DFT results

Formula	Space group	System	Method	Result
SrPtGe3	I4mm	+3.6% uniaxial strain along [001], other dimensions held	r²SCAN	mean nearest-neighbour distance 2.692 Å; shortest Pt–X distance (X in the first shell) 2.526 Å; first-shell Pt bond distance (max.) 2.533 Å
Ga<sub>2</sub>S<sub>5</sub>	I4/m	-	PBEsol	compression modulus 30 GPa
HfZr<sub>2</sub>NbN<sub>4</sub>	Pmmm	-	SevenNet-0 (machine-learned potential)	lowest zone-center optical phonon frequency (negative if imaginary) -121.1 1/cm
LiCuAl<sub>2</sub>Se<sub>4</sub>	I-42m	-	r²SCAN	formation enthalpy -1.0 eV/atom